Calculated properties

Q: What does RPBE give for migration of Co atoms through the bulk copper lattice (remark: the same calculation in r2SCAN missed its lab check)?
A: The energy of the substitutional Co above the most stable state of Co there is 0.00 eV and the energy of the pair of substitutional Co and a vacancy on Cu sites above the most stable state of Co there is 1.00 eV.

Q: What does a mean-field microkinetic model on RPBE//rev-vdW-DF2 (worse than guessing on published processes) give for RuAl thermal ALD on Al/Ru-terminated RuAl(110) using Ru(CO)5 followed by AlH3(N(CH3)3) (doses: 10 Pa for 2 s then 100 Pa for 10 s, with 5 s purges) (remark: this model missed its lab check; growth from the precursor alone may be false; the model has no sink for the precursor's carbon, so any that stays limits growth; unlimited, CVD-like growth from an endless supply of gas, off the film's composition, with solid C favoured; the co-reactant alone keeps depositing its own metal)?
A: The net Al growth per cycle (200 °C) is 300000 atoms/nm², the net Ru growth per cycle (200 °C) is 1600 atoms/nm², the net Al growth per cycle (300 °C) is 1.2e+07 atoms/nm², the net Ru growth per cycle (300 °C) is 1100 atoms/nm², the net Al growth per cycle (400 °C) is 1.1e+07 atoms/nm² and the net Ru growth per cycle (400 °C) is 5800 atoms/nm².

Task: estimate the transition-state theory on r²SCAN+rVV10 with RPBE's prefactor result for Ti/Ni(111) (single adatom, 1.5% biaxial tensile strain) (remark: not checked against measurements; only a scale, as the barrier is under 3 kT).
Answer: rate per path of hopping in the easiest direction (250 °C) 1.5e+11 s⁻¹ and rate per path of hopping in the easiest direction (400 °C) 2.9e+11 s⁻¹

Q: What does DFT-HSE06 give for the (Ge_Ga + V_N) complex in wurtzite GaN (charge +1, spin 1/2, about C3v symmetry, nucleus: Ga with 3 N at 1.94 Å, 3.19 Å from the atom with the most spin, mean of 3 alike) (remark: the isotropic part lacks core polarization)?
A: The principal ⁶⁹Ga hyperfine value (smallest in size) is 259 MHz, the principal ⁶⁹Ga hyperfine value (middle in size) is 260 MHz and the principal ⁶⁹Ga hyperfine value (largest in size) is 309 MHz.

Task: estimate the r²SCAN ΔSCF on r²SCAN+rVV10 geometries result for a surface O atom (bonded to 2 Hf, and to N of the adsorbate; 2.2 Å below the adsorbate-free surface's top heavy atom) beside intact adsorbed NH on amorphous HfO2 with 6.7 OH per nm² (coverage 0.84 per nm²) (remark: its lab check passed, but had no case like this; one small patch, and a learned potential made the glass; a bond of the surface opens).
Answer: core-level O 1s binding energy (from the vacuum level of the adsorbate-free surface, calibrated to one measured line) 536.01 eV, core-level O 1s binding-energy shift (relative to the substrate's own line) 1.66 eV, initial-state part of the O 1s shift (relative to the substrate's own line) 1.32 eV and final-state (screening) part of the O 1s shift (relative to the substrate's own line) 0.34 eV

Q: What does rev-vdW-DF2 on r²SCAN+rVV10 geometries give for single Zr atom on freestanding 1T-TiS2 monolayer with two S vacancies at nearest sites on opposite faces (remark: the same calculation in r2SCAN+rVV10 missed its lab check; the empty opening is metastable)?
A: The energy relative to the free atom (at the transition state for passing through) is -5.85 eV and the energy relative to an adatom on the pristine sheet (at the transition state for passing through) is 1.05 eV.

Q: What does r²SCAN molecular dynamics give for a primary knock-on antimony atom in Sb2Te3 (tetradymite, 6 Te neighbours, 140 atoms, 0 K, r2SCAN+rVV10 lattice, kick direction [-1 0.39 0.61 0.14], 19° off the nearest bond, impact parameter 1.0 Å at the Te atom 2.8 Å downstream, one simulation after a 20.6 eV kick)?
A: The distance of the struck atom from its site (at 6.94 fs) is 0.40 Å, the distance of the struck atom from its site (at 10.94 fs) is 0.62 Å, the distance of the struck atom from its site (at 15.07 fs) is 0.84 Å, the distance of the struck atom from its site (at 24.51 fs) is 1.27 Å, the distance of the struck atom from its site (at 34.26 fs) is 1.55 Å and the distance of the struck atom from its site (at 52.62 fs) is 1.89 Å.

Task: estimate the PBEsol on HSE06 geometries result for the Ni_Mg defect in periclase (MgO) (charge 0, spin 1, about Oh symmetry, nucleus: Mg with 6 O at 2.10 Å, 4.21 Å from the atom with the most spin, mean of 6 alike).
Answer: quadrupole coupling eQVzz/h of ²⁵Mg 0.61 MHz and net spin on the atom (in its Voronoi cell) 0.006 electrons